Task: estimate the HSE06 result for HfTi2O6 [No. 60].
Answer: calculated bandgap 4.9 eV

Task: estimate the DD-r2SCANH with spin-orbit coupling result for AgVWO6 [No. 2].
Answer: calculated bandgap 3.0 eV

Task: estimate the DD-r2SCANH with spin-orbit coupling result for Cs2ZrSnTe4 [P2/c].
Answer: calculated bandgap 1.3 eV

Q: What does HSE06 give for Mg6Ti9N16 [P2/m]?
A: The calculated bandgap is 1.5 eV.

Task: estimate the r2SCAN result for CsLi17Nb18O36 [No. 147].
Answer: calculated bandgap 0.4 eV

Task: estimate the DD-RSH-CAM with spin-orbit coupling result for La3Bi5O8I8 [No. 35].
Answer: calculated bandgap 3.1 eV

Task: estimate the HSE06 result for WPN [No. 156].
Answer: calculated bandgap 1.1 eV

Q: What does HSE06 give for Rb13Ag2P5 [No. 63]?
A: The calculated bandgap is 0.8 eV.

Q: What does r2SCANh give for In4Se5S [No. 12]?
A: The calculated bandgap is 0.5 eV.

Task: estimate the HSE06 result for NaBaBi(BO3)2 [No. 2].
Answer: calculated bandgap 4.8 eV

Q: What does HSE06 give for GeAs2O7 [No. 2]?
A: The calculated bandgap is 4.7 eV.

Q: What does HSE06 give for InGaO3 [Pnma]?
A: The calculated bandgap is 3.4 eV.
Measurements on InGaO3 (β-Ga2O3 type, C2/m) find a band gap of 3.3 eV (approximate).

Task: estimate the HSE06 result for GaSiAsTe2 [No. 9].
Answer: calculated bandgap 1.1 eV

Q: What does r2SCANh give for aluminum tantalate (AlTaO4) [No. 12]?
A: The calculated bandgap is 5.6 eV.

Q: What does HSE06 give for TlBi15O8F32 [P1]?
A: The calculated bandgap is 4.4 eV.

Q: What does HSE06 give for InV3O9 [No. 15]?
A: The calculated bandgap is 4.2 eV.